[MACE-MPA-0 (machine-learned potential)] La₂Ni₂In [P4/mbm], +4.5% shear, axes [110] and [001]: strain energy = 5.007 meV/atom, shear stress = 1.567 GPa
[DFT-LDA] MoNi [P4/mmm], +1.6% biaxial strain in the (001) plane: volume per atom = 12.6 Å³ per atom